DFT results

We ran r2SCANh on InGa5As3Bi3 (P3m1, #156) (at the lattice parameters of InGa5As3Sb3) and found that its calculated lowest direct bandgap is 0.275 eV.
We ran PET-OMAD-S (machine-learned potential) on K2TiWO6 (R3m, #160) and found that its softest optical mode frequency at q = 0 (negative if unstable) is 155.1 cm^-1.